At the r2SCAN with HSE06 band edges level, S replacing O in bromellite (BeO) shows a 0–0 transition energy for electron capture starting from charge state +1 of 7.77 eV, a Franck-Condon shift dFC for capture of an electron by a center of charge +1 of 1.50 eV, a mean phonon energy of the q → q − 1 electron-capture transition with q = +1 of 94 meV, a lower bound on the Huang–Rhys factor S for electron capture in charge state +1 of 15.9, a classical barrier height Eb for radiationless electron capture at defect charge +1 of 6.55 eV and an emission FWHM at 300 K for electron capture in charge state +1 of 0.91 eV. At the DD-RSH-CAM level, Cu on Al's site in α-Al2O3 [R-3c] (remark: this method missed its lab check on levels) shows a 0–0 transition energy for electron capture starting from charge state 0 of 6.66 eV, a Franck-Condon shift dFC for capture of an electron by a center of charge 0 of 1.43 eV, a mean phonon energy of the q → q − 1 electron-capture transition with q = 0 of 89 meV, a lower bound on the Huang–Rhys factor S for electron capture in charge state 0 of 16.1, a classical barrier height Eb for radiationless electron capture at defect charge 0 of 4.78 eV and an emission maximum assuming radiative electron capture by a center of charge 0 of 5.23 eV. At the r2SCAN with HSE06 band edges level, P replacing O in wurtzite ZnO [P63mc] (remark: this method missed its lab check on levels) shows a zero-phonon transition energy for hole capture by the q = -1 defect of 1.85 eV, a Franck–Condon shift for hole capture at charge -1 of 0.49 eV, an average phonon energy ⟨ħω⟩ for hole trapping at a defect of charge -1 of 50 meV, a Huang–Rhys factor (lower bound) for hole capture in the -1 charge state of 9.9, a classical nonradiative hole-trapping barrier (defect charge -1 before capture) of 0.94 eV and a free-to-bound emission linewidth at 300 K (hole capture in charge state -1) of 0.43 eV. At the HSE06 level, interstitial Ni in rutile TiO2 [P42/mnm] (remark: a lower state may be missing; this method missed its lab check on levels) shows a 0–0 transition energy for electron capture starting from charge state +3 of 1.96 eV, a Franck-Condon shift dFC for capture of an electron by a center of charge +3 of 1.02 eV, a mean phonon energy of the q → q − 1 electron-capture transition with q = +3 of 82 meV, a lower bound on the Huang–Rhys factor S for electron capture in charge state +3 of 12.5, a classical barrier height Eb for radiationless electron capture at defect charge +3 of 0.21 eV and an emission maximum assuming radiative electron capture by a center of charge +3 of 0.93 eV. At the HSE06 level, Ni on Al's site in alpha-AlF3 [R-3c] (remark: this method missed its lab check on levels) shows a 0–0 transition energy for electron capture starting from charge state 0 of 6.93 eV, a Franck-Condon shift dFC for capture of an electron by a center of charge 0 of 1.41 eV, a mean phonon energy of the q → q − 1 electron-capture transition with q = 0 of 87 meV, a lower bound on the Huang–Rhys factor S for electron capture in charge state 0 of 16.2, a classical barrier height Eb for radiationless electron capture at defect charge 0 of 5.41 eV and an emission maximum assuming radiative electron capture by a center of charge 0 of 5.52 eV. At the r2SCAN with HSE06 band edges level, an interstitial Cr atom in rutile GeO2 [P42/mnm] (remark: a lower state may be missing; an unsure finite-size correction) shows a zero-phonon transition energy for hole capture by the q = +2 defect of 2.88 eV, a Franck–Condon shift for hole capture at charge +2 of 1.80 eV, an average phonon energy ⟨ħω⟩ for hole trapping at a defect of charge +2 of 56 meV, a Huang–Rhys factor (lower bound) for hole capture in the +2 charge state of 31.9, a classical nonradiative hole-trapping barrier (defect charge +2 before capture) of 0.16 eV and a free-to-bound emission linewidth at 300 K (hole capture in charge state +2) of 0.84 eV. At the DD-RSH-CAM level, Hf on Si's site in alpha-Si3N4 [P31c] (on the 6c site with 4 N neighbours at a mean 1.74 Å) shows a zero-phonon transition energy for hole capture by the q = -1 defect of 5.94 eV, a Franck–Condon shift for hole capture at charge -1 of 1.05 eV, an average phonon energy ⟨ħω⟩ for hole trapping at a defect of charge -1 of 85 meV, a Huang–Rhys factor (lower bound) for hole capture in the -1 charge state of 12.3, a classical nonradiative hole-trapping barrier (defect charge -1 before capture) of 5.67 eV and a luminescence peak if a centre of charge -1 captures a hole radiatively of 4.89 eV. At the HSE06 level, Ga on Li's site in ferroelectric LiNbO3 [R3c] shows a zero-phonon transition energy for hole capture by the q = +1 defect of 4.59 eV, a Franck–Condon shift for hole capture at charge +1 of 0.69 eV, an average phonon energy ⟨ħω⟩ for hole trapping at a defect of charge +1 of 87 meV, a Huang–Rhys factor (lower bound) for hole capture in the +1 charge state of 8.0, a classical nonradiative hole-trapping barrier (defect charge +1 before capture) of 5.49 eV and a luminescence peak if a centre of charge +1 captures a hole radiatively of 3.90 eV. According to r2SCAN with HSE06 band edges, an interstitial P atom in monoclinic HfO2 [P21/c] (remark: a lower state may be missing) has a zero-phonon transition energy for hole capture by the q = -3 defect of 3.94 eV, a Franck–Condon shift for hole capture at charge -3 of 1.08 eV, an average phonon energy ⟨ħω⟩ for hole trapping at a defect of charge -3 of 48 meV, a Huang–Rhys factor (lower bound) for hole capture in the -3 charge state of 22.2, a classical nonradiative hole-trapping barrier (defect charge -3 before capture) of 1.91 eV and a free-to-bound emission linewidth at 300 K (hole capture in charge state -3) of 0.63 eV. According to DD-RSH-CAM, Ta replacing Ge in α-GeSe (remark: a charge may not be stable) has a 0–0 transition energy for electron capture starting from charge state +1 of 0.73 eV. According to HSE06, Sb replacing Ga in ZB GaAs has a zero-phonon transition energy for hole capture by the q = +1 defect of 0.78 eV, a Franck–Condon shift for hole capture at charge +1 of 0.27 eV, an average phonon energy ⟨ħω⟩ for hole trapping at a defect of charge +1 of 24 meV, a Huang–Rhys factor (lower bound) for hole capture in the +1 charge state of 11.3, a classical nonradiative hole-trapping barrier (defect charge +1 before capture) of 0.24 eV and a luminescence peak if a centre of charge +1 captures a hole radiatively of 0.51 eV. At the HSE06 level, Hg replacing Ga in wurtzite GaN (remark: a charge may not be stable; not checked against measurements) shows a 0–0 transition energy for electron capture starting from charge state 0 of 2.52 eV, a Franck-Condon shift dFC for capture of an electron by a center of charge 0 of 0.38 eV, a mean phonon energy of the q → q − 1 electron-capture transition with q = 0 of 60 meV, a lower bound on the Huang–Rhys factor S for electron capture in charge state 0 of 6.3, a classical barrier height Eb for radiationless electron capture at defect charge 0 of 3.03 eV and an emission maximum assuming radiative electron capture by a center of charge 0 of 2.14 eV. At the HSE06 level, Si replacing Sn in rutile SnO2 shows a 0–0 transition energy for electron capture starting from charge state +1 of 2.36 eV, a Franck-Condon shift dFC for capture of an electron by a center of charge +1 of 1.28 eV, a mean phonon energy of the q → q − 1 electron-capture transition with q = +1 of 58 meV, a lower bound on the Huang–Rhys factor S for electron capture in charge state +1 of 21.9, a classical barrier height Eb for radiationless electron capture at defect charge +1 of 0.23 eV and an emission maximum assuming radiative electron capture by a center of charge +1 of 1.08 eV. At the r2SCAN+rVV10 with HSE06 band edges level, Si replacing W in tungstenite (WS2) [P63/mmc] shows a zero-phonon transition energy for hole capture by the q = -2 defect of 0.87 eV, a Franck–Condon shift for hole capture at charge -2 of 0.04 eV and a free-to-bound emission linewidth at 300 K (hole capture in charge state -2) of 0.11 eV. According to DD-RSH-CAM, Ta replacing Al in InAl7N8 [Cm] (ordered-alloy cell, site 4b, N coordination number 4, mean interatomic distance to these N atoms 1.90 Å) has a zero-phonon transition energy for hole capture by the q = +1 defect of 3.63 eV, a Franck–Condon shift for hole capture at charge +1 of 0.89 eV, an average phonon energy ⟨ħω⟩ for hole trapping at a defect of charge +1 of 79 meV, a Huang–Rhys factor (lower bound) for hole capture in the +1 charge state of 11.4, a classical nonradiative hole-trapping barrier (defect charge +1 before capture) of 2.10 eV and a luminescence peak if a centre of charge +1 captures a hole radiatively of 2.74 eV. At the r2SCAN with HSE06 band edges level, Ge on Zr's site in HfZrO4 [P-1] (an ordered alloy) shows a zero-phonon transition energy for hole capture by the q = -2 defect of 3.52 eV, a Franck–Condon shift for hole capture at charge -2 of 1.08 eV, an average phonon energy ⟨ħω⟩ for hole trapping at a defect of charge -2 of 65 meV, a Huang–Rhys factor (lower bound) for hole capture in the -2 charge state of 16.7, a classical nonradiative hole-trapping barrier (defect charge -2 before capture) of 1.38 eV and a free-to-bound emission linewidth at 300 K (hole capture in charge state -2) of 0.68 eV.